{"compound": "non-crystalline InGaZnO4 formed by cooling at 3 kelvin per picosecond", "system": "O atom (bonded to 1 In, 1 Ga and 2 Zn; 3.65 Å from the defect) at interstitial H (charge +1; as a hydroxyl; nearest metals Ga at 2.5 Å, Ga at 2.6 Å, In at 2.6 Å, In at 2.7 Å and In at 2.7 Å)", "method": "r2SCAN", "remark": "not checked against measurements; a learned potential made the glass; without the cell's charged background, about 0.2 eV higher per unit of positive charge; with the core hole its sign may differ", "initial-state O 1s binding-energy shift (relative to its element's mean in the defect-free film) [eV]": 0.25, "initial-state O 1s binding-energy shift (relative to the same atom without the defect) [eV]": 0.05}